Computed values

[transition-state theory on r²SCAN+rVV10] a-Nb2O5, reaction Nb-O + CH3OH → Nb-OCH3 + H-O of one molecule with one Nb-O bond, at one 2.05 Å bond picked as typical, with the attacked Nb bonded to 7 O, and the leaving O to 2 Nb at an angle of 110° to the bond (remark: not checked against measurements; a learned potential made the glass; other bonds change too; may be several orders of magnitude too high; the search is unsure in glasses with a metal; the attacked bond doesn't fully break; no tunnelling or back reaction): log10 of the number of reactions per bond per second at 25 °C when equilibrated with the gas at 1 bar = -9.6
[r²SCAN+rVV10//rev-vdW-DF2] SiH3CH3* → CH3* + SiH3* on F-precovered, Si-terminated Mo3Si(110) (17.7 F/nm²), 1.35 nm² cell (remark: the same calculation in rev-vdW-DF2 missed its lab check on clean surfaces' barriers; the surface itself rearranges; the layer rearranges into a higher form than its reference, and a lower one may exist; only an estimate, as no saddle converged; it binds differently on the clean surface): change in transition-state energy from the clean surface, with both energies relative to the gas = 5.13 eV
[binary-encounter-Bethe (BEB) theory on G0W0 levels//ωB97X-D3(BJ)] gaseous BMeEt, name: ethyl(methyl)boron (remark: not checked against measurements): 50 eV total electron ionisation (EI) cross-section = 11.2 Å², 70 eV total electron ionisation (EI) cross-section = 11.6 Å², 100 eV total electron ionisation (EI) cross-section = 11.2 Å², 200 eV total electron ionisation (EI) cross-section = 8.64 Å², 500 eV total electron ionisation (EI) cross-section = 4.97 Å², 1000 eV total electron ionisation (EI) cross-section = 2.99 Å²
[PBE0-D3(BJ) on r²SCAN+rVV10 geometries] amorphous hydrogenated silicon carbide (a-SiC:H) containing 42 at.% hydrogen (Si40C44H60 model), reaction Si-C + H2S → Si-SH + H-C of one molecule with one Si-C bond, at one 1.9 Å bond picked for a low transition state, with the attacked Si bonded to 4 C, and the leaving C to 4 Si at angles of 86°, 121° and 122° to the bond (remark: the glass is a bond-switching model): computed Eg (Γ point, unreacted cell without the molecule) = 4.32 eV, computed Γ–Γ gap of the periodic cell at the reactant-complex geometry = 4.27 eV, computed Eg (Γ point, TS) = 4.26 eV, computed HOMO–LUMO gap of the product cell at Γ = 4.18 eV